Computed values

An O atom (neighbours Ga at 1.87 Å (which has 4 O), Ga at 1.91 Å (3 O), In at 2.12 Å (5 O); 3.0 Å from the defect) at an O vacancy (charge 0; the missing O was bonded to 1 In, 1 Ga and 1 Zn; nearest metals Ga at 1.5 Å, Zn at 1.7 Å, In at 2.1 Å, Ga at 2.8 Å and Ga at 3.3 Å) in underdense amorphous InGaZnO4 of density 5.53 g/cm³ (broadening = 1 eV, energy calibrated to expt. ZnO peak) was studied in r2SCAN with half a core hole (remark: not checked against measurements; a learned potential made the glass), where its peak cross-section of the O K-edge absorption (1st of 3 peaks) equals 1.26 Mb, its peak cross-section of the O K-edge absorption (2nd of 3 peaks) equals 0.52 Mb and its peak cross-section of the O K-edge absorption (3rd of 3 peaks) equals 0.46 Mb.